Simulation summary

1. HfAl2O5 in non-crystalline form, one Kr atom, at one cell's bottleneck, in a ring of 1 Al, 4 Hf and 5 O atoms, centred 1.61 Å from the nearest atom of the undisturbed glass, closest contact Kr to Al 2.43 Å: r2SCAN on r2SCAN+rVV10 geometries (remark: not checked against measurements; a learned potential made the glass; bonds of the glass change; a lower path may be missing) Ea for permeation (highest transition state on the easiest route through the glass vs. the free gas) 8.00 eV, migration barrier from the lowest-energy site to the highest saddle point on the most favorable path through the glass 5.88 eV